First-principles data

| Crystal | Case | Method | Bond length Y-O [Å] | Bond length Y-F [Å] |
|---|---|---|---|---|
| bixbyite-phase Y2O3 (111) surface after fluorination (3.1 × 10¹⁴ bridging F atoms/cm²) | surface Y atom (bonded to 3 O and 3 F; 1.3 Å below the surface's top heavy atom) | r2SCAN+rVV10 | 2.19 | 2.33 |